Calculated properties

Within DFT (r2SCAN), YIn15P16 [Im-3m] is found to have a lattice parameter a of 11.02 Å.
Within DFT (r2SCAN), NbPd2 [#71] is found to have a lattice parameter a of 2.828 Å, a length of lattice vector b of 3.926 Å and a length of lattice vector c of 8.417 Å.
Within r2SCAN+D3(BJ), Ti2Pd3Te8Se2 [#156] is found to have a lattice parameter a of 3.897 Å and a length of lattice vector c of 28.57 Å.
Within DFT (r2SCAN), trirutile zinc tantalate is found to have a lattice parameter a of 4.746 Å and a length of lattice vector c of 9.209 Å.